Simulation summary

Calculations on the point defect S<sub>P</sub> in a sheet of Zn<sub>2</sub>PI (1 in 9) with PBE yield a cell spin magnetic moment of 1 μ_B and a largest local spin magnetic moment μ<sub>spin</sub> of 0.263 μ_B.
With LDA, we obtain for a free-standing 2D crystal of In<sub>3</sub>GaSe<sub>3</sub>S [Cm] (2 layers) a directionally averaged hole effective mass (harmonic mean) of 2.284 m0.
With PBEsol, we obtain for BaGa<sub>2</sub>As<sub>2</sub> (010) [P2<sub>1</sub>/c] (19.7 Å film) a mean nearest-neighbour (NN) spacing of 2.615 angstrom, a slab thickness between the outermost nuclei of 17.84 angstrom and a minimum nearest-neighbour distance of 2.310 angstrom.
Calculations on tetragonal HfO<sub>2</sub> (100) (8.8 Å film) with r2SCAN yield a γ<sub>surf</sub> of 1.72 J m⁻².